1. reaction MoOCl4(g) + 2 H2(g) → Mo(s) + 1/2 O2(g) + 4 HCl(g): ωB97M(2) with measured sublimation enthalpies (remark: the same calculation in ωB97M-V missed its lab check) ΔH_rxn(298 K) 2.05 eV
2. deposition of solid Ru from gaseous Ru(CH2CHCHCH2)(CO)3 and HCOOH by Ru(CH2CHCHCH2)(CO)3 + 4 HCOOH → Ru + 11 CO + 7 H2, with all other species gaseous: ωB97M(2) with measured sublimation enthalpies (remark: the same calculation in ωB97M-V missed its lab check) ΔH_rxn(298 K) 7.69 eV
3. reaction IrH(PF3)4(g) + 5/2 (CH3)2NNH2(g) → Ir(s) + 2 HN(CH3)2(g) + 4 PF3(g) + HCN(g) + 2 NH3(g): CCSD(T) with measured sublimation enthalpies ΔH_rxn(298 K) 0.47 eV
4. reaction RhCl(PF3)2(g) + 2 O3(g) → Rh(s) + 2 POF3(g) + 1/2 Cl2(g) + 2 O2(g): ωB97M-V with measured sublimation enthalpies (remark: this method missed its lab check) ΔH_rxn(298 K) -9.24 eV